Calculated properties

LaLuV2O8 in I-4m2 by DFT (LDA) (remark: doubtful) -> hole eff. mass (directional harmonic avg.) 1.514 m_e
antifluorite dilithium selenide, external pressure of 6 GPa by r2SCAN+D4 -> hole eff. mass (directional harmonic avg.) 0.565 m_e
wurtzite AlN in P63mc, +2% uniaxial strain along [11-20] by DFT-PBE -> hole eff. mass (directional harmonic avg.) 0.650 m_e, elastic strain energy 4.016 meV/atom, stress along the uniaxial loading direction (positive for tension) 6.076 GPa
wurtzite zinc(II) oxide in P6_3mc, (0001) plane strained biaxially by -2.25% by DFT-PBEsol -> hole eff. mass (directional harmonic avg.) 0.408 m_e, GH 37.44 GPa, Young's modulus (Voigt–Reuss–Hill average) 104.2 GPa, C11 205.2 GPa, C12 134.2 GPa; vs expt.: unstrained ZnO (P63mc): shear modulus 44.2 GPa, Young's modulus 123.5 GPa (polycrystal, 298 K); unstrained ZnO (wurtzite, P63mc): hole mass 0.59 m_e (single value), C12 121 GPa; unstrained ZnO (zincite, P63mc): C11 209 GPa (single crystal, 298 K)
zincblende Si0.5Ge0.5 in F-43m, (001) plane strained biaxially by -1% by DFT-PBEsol -> hole eff. mass (directional harmonic avg.) 0.149 m_e, GH 57.90 GPa, Young's modulus (Voigt–Reuss–Hill average) 141.8 GPa, elastic strain energy 2.069 meV/atom, average of the two in-plane principal stresses (tension taken as positive) -1.531 GPa
w-boron nitride in P6_3mc, external pressure of 10 GPa by DFT-PBE -> hole eff. mass (directional harmonic avg.) 0.696 m_e
chalcopyrite lithium gallium ditelluride in I-42d by DFT-r2SCAN -> hole eff. mass (directional harmonic avg.) 0.373 m_e
CdCl2-type cadmium(II) bromide, uniaxially strained by +1.5% along [11-20] by r2SCAN+D3(BJ) (remark: doubtful) -> hole eff. mass (directional harmonic avg.) 1.253 m_e
rhombohedral ordered In0.5Al0.5N in R3m by optB86b-vdW -> hole eff. mass (directional harmonic avg.) 0.357 m_e
cubic strontium difluoride in Fm-3m, (110) plane strained biaxially by -1.5% by vdW-DF-cx -> hole eff. mass (directional harmonic avg.) 2.056 m_e, elastic strain energy 2.972 meV/atom, average of the two in-plane principal stresses (tension taken as positive) -2.048 GPa
tetragonal ordered AlP0.5Sb0.5 in P-4m2, external pressure of 1 GPa by SCAN -> hole eff. mass (directional harmonic avg.) 0.256 m_e
Mg4TeSe3 in Cm by GLLB-SC (remark: doubtful) -> hole eff. mass (directional harmonic avg.) 0.684 m_e